SrInGe in #194 was studied in DFT (r2SCAN), where its L* equals 75, its CIELAB a* (+ red, − green) equals 0.00, its CIELAB b* equals 2 and its chroma in the CIE L*a*b* colour space equals 2.

Within DFT (r2SCAN), Nb4NiRh4 in I4/mmm is found to have a L* of 82, a CIELAB a* (+ red, − green) of -1, a CIELAB b* of -1 and a chroma in the CIE L*a*b* colour space of 1.